Simulation summary

vaterite-type YBO3 in C2/c; r2SCAN's bands and phonons, by Fröhlich's formula; dimensionless Fröhlich carrier–phonon coupling (greater of α$_{e}$ and α$_{h}$, r²SCAN phonons) 6.7
antifluorite Rb$_{2}$Se in Fm$\bar{3}$m; r2SCAN's bands and phonons, by Fröhlich's formula; dimensionless Fröhlich carrier–phonon coupling (greater of α$_{e}$ and α$_{h}$, r²SCAN phonons) 8.8
Ba$_{3}$(AsO$_{4}$)$_{2}$ in R$\bar{3}$m; r2SCAN's bands and phonons, by Fröhlich's formula; dimensionless Fröhlich carrier–phonon coupling (greater of α$_{e}$ and α$_{h}$, r²SCAN phonons) 9.0